We ran rev-vdW-DF2 on the transition state for diffusion of B into the Si-terminated MnP-type RhSi(011) surface (axes b < a < c, 1.3 B atoms/nm², between its most stable site up to 2.15 Å deep and that 2.15 to 4.3 Å deep) and found that its height h of B above the top atoms of the bare surface is -3.14 Å, its shortest B–Si distance is 1.97 Å, its shortest B–Rh distance is 2.01 Å and its net Bader charge of B is -0.45 e.
We ran rev-vdW-DF2 on ferromagnetic Ni(111) with one Ni atom at a depth of 2.0 Å replaced by B and found that its height h of B above the top atoms of the bare surface is -1.62 Å, its off-centre displacement of the boron atom is 0.60 Å, its shortest B–Ni distance is 2.07 Å, its net Bader charge of B is -0.01 e, its shift in the total slab moment is -2.4 μB and its largest shift in a host atom's position is 0.32 Å.
We ran rev-vdW-DF2 on B in place of one Al atom 5.7 Å below the Al-terminated NiAl(100) surface and found that its height h of B above the top atoms of the bare surface is -5.78 Å, its off-centre displacement of the boron atom is 0.05 Å, its shortest B–Ni distance is 2.27 Å, its net Bader charge of B is -0.21 e and its largest shift in a host atom's position is 0.25 Å.